DFT results

WMoCrC3 [P3m1], (11-20) surface, 5.7 Å film; HSEsol; electronic DOS in a window of about ±0.2 eV centered on the Fermi energy: 0.380 states/eV per atom
cubic La<sub>3</sub>Sb [Pm-3m]; vdW-DF3-opt1; electronic DOS in a window of about ±0.2 eV centered on the Fermi energy: 1.197 states/eV per atom; average Fermi velocity: 4.055 10⁵ m/s
Ag8Cu [P-1]; r2SCAN+D3(BJ)-ATM; electronic DOS in a window of about ±0.2 eV centered on the Fermi energy: 0.244 states/eV per atom
tetragonal Ta<sub>2</sub>Mo (110) [I4/mmm], 9.1 Å thick; rMS-RPBEl; electronic DOS in a window of about ±0.2 eV centered on the Fermi energy: 0.838 states/eV per atom
rhombohedral Ta<sub>2</sub>Nb<sub>5</sub> [R-3m]; LDA; electronic DOS in a window of about ±0.2 eV centered on the Fermi energy: 1.450 states/eV per atom
NiAgSe3 [C2/m], (010) surface, 17.3 Å film; LDA; electronic DOS in a window of about ±0.2 eV centered on the Fermi energy: 0.611 states/eV per atom
MgPd<sub>2</sub>As, (001)-oriented film, slab thickness of about 8 Å, indexed in the ordered cell, Mg atoms nearest the surface replaced with In; HSE12s; electronic DOS in a window of about ±0.2 eV centered on the Fermi energy: 0.359 states/eV per atom
Zr5Mo [P4/mmm], (110) surface, 9.3 Å film; r²SCAN; electronic DOS in a window of about ±0.2 eV centered on the Fermi energy: 1.159 states/eV per atom
PoSe3 [Im-3m], (001) surface, 14.7 Å film; SCAN+rVV10; electronic DOS in a window of about ±0.2 eV centered on the Fermi energy: 0.581 states/eV per atom
Ti3In2, (10-11) film, about 8 Å thick ({411} on the underlying cubic axes), with Al for the outermost In; r²SCAN; electronic DOS in a window of about ±0.2 eV centered on the Fermi energy: 0.653 states/eV per atom; spin polarisation near the Fermi level: -5.45 %; largest local spin magnetic moment μ<sub>spin</sub>: 0.912 μB
tetragonal PbTe<sub>2</sub> (100) [I4/mcm], 6.9 Å thick; MS1; electronic DOS in a window of about ±0.2 eV centered on the Fermi energy: 0.129 states/eV per atom
tetragonal Ta<sub>4</sub>Ir (100) [I4/m], 7.1 Å thick; GGA-PBEsol; electronic DOS in a window of about ±0.2 eV centered on the Fermi energy: 0.929 states/eV per atom
orthorhombic Sr<sub>2</sub>PdNiAs<sub>4</sub> (110) [Amm2], 7.8 Å thick; r²SCAN; electronic DOS in a window of about ±0.2 eV centered on the Fermi energy: 0.472 states/eV per atom
tetragonal TiW<sub>2</sub>Mn (100) [P4/nmm], 6.5 Å thick; GGA-PBEsol (remark: doubtful); electronic DOS in a window of about ±0.2 eV centered on the Fermi energy: 1.116 states/eV per atom
Ni<sub>2</sub>Ga<sub>2</sub>Al, (11-20)-oriented film, slab thickness of about 8 Å, indexed in the ordered cell, Al atoms nearest the surface replaced with Sn; HISS; electronic DOS in a window of about ±0.2 eV centered on the Fermi energy: 0.298 states/eV per atom
hexagonal SrPtSb (11-20) [P-6m2], 11.3 Å thick; LDA; electronic DOS in a window of about ±0.2 eV centered on the Fermi energy: 0.490 states/eV per atom
cubic YAg<sub>2</sub>In (110) [Fm-3m], 9.7 Å thick; HISS; electronic DOS in a window of about ±0.2 eV centered on the Fermi energy: 0.422 states/eV per atom
BaCaAu2 [Fm-3m], (110) surface, 8.0 Å film; LDA (remark: doubtful); electronic DOS in a window of about ±0.2 eV centered on the Fermi energy: 0.691 states/eV per atom
tetragonal NbPd<sub>4</sub> [I4/m]; r2SCAN+rVV10; electronic DOS in a window of about ±0.2 eV centered on the Fermi energy: 0.706 states/eV per atom
tetragonal Ni<sub>7</sub>Al (100) [I4/mmm], 3.5 Å thick; r²SCAN; electronic DOS in a window of about ±0.2 eV centered on the Fermi energy: 1.025 states/eV per atom; spin polarisation near the Fermi level: -66.22 %; largest local spin magnetic moment μ<sub>spin</sub>: 0.836 μB
tetragonal CoCu<sub>5</sub>Al (100) [I4mm], 5.2 Å thick; GGA-PBEsol (remark: doubtful: the cells may differ in a second way, such as a distortion that only some of them made, so their differences needn't come from the stated change); electronic DOS in a window of about ±0.2 eV centered on the Fermi energy: 0.628 states/eV per atom; spin polarisation near the Fermi level: -27.08 %; largest local spin magnetic moment μ<sub>spin</sub>: 1.569 μB
rhombohedral Ca<sub>4</sub>Zn<sub>3</sub>Sn (10-10) [R-3m], 7.5 Å thick; GGA-PBEsol; electronic DOS in a window of about ±0.2 eV centered on the Fermi energy: 0.739 states/eV per atom
tetragonal Sc<sub>5</sub>PtNi<sub>4</sub> [P4/mmm]; vdW-DF3-opt2; electronic DOS in a window of about ±0.2 eV centered on the Fermi energy: 0.712 states/eV per atom
monoclinic Ca<sub>2</sub>AuGe<sub>2</sub> (010) [C2/m], 6.6 Å thick; HSE06; electronic DOS in a window of about ±0.2 eV centered on the Fermi energy: 0.411 states/eV per atom